First-principles data

We ran r²SCAN + Landauer transport on interstitial C at the asymmetric 35.4° grain boundary (1 -4 1)/(-11 -4 5) (Σ27) in bcc W (site ranked 70 of 77 from the most stable by a learned potential, 0.78 solute atoms per nm²) (remark: this method missed its lab check on pure metals' clean boundaries) and found that its ΔγGB (specific resistance change from the clean GB) is 0.048 fΩ m², its RA is 1.50 fΩ m², its average reflection probability R for electrons incident from the (1 -4 1) grain is 56.7 %, its average reflection probability R for electrons incident from the (-11 -4 5) grain is 55.7 % and its Landauer conductance per unit cross-sectional area is 0.3749 ×10¹⁵ S/m².